First-principles data

## CoNi2In3 [#123]
GGA-PBEsol results
transverse speed of sound in a polycrystal: 2.290 km/s
elastic Debye temperature: 311.7 K

## VFePd4 [#65]
GGA-PBEsol results
remark: doubtful
transverse speed of sound in a polycrystal: 2.806 km/s
elastic Debye temperature: 390.0 K

## MgPd4Zn2Ga [#65]
PET-OMat-S (machine-learned potential) results
transverse speed of sound in a polycrystal: 2.137 km/s
elastic Debye temperature: 290.6 K

## Ti2NiAl3 [R-3m], on the lattice of Hf2NiAl3
GGA-PBEsol results
transverse speed of sound in a polycrystal: 4.344 km/s
elastic Debye temperature: 566.1 K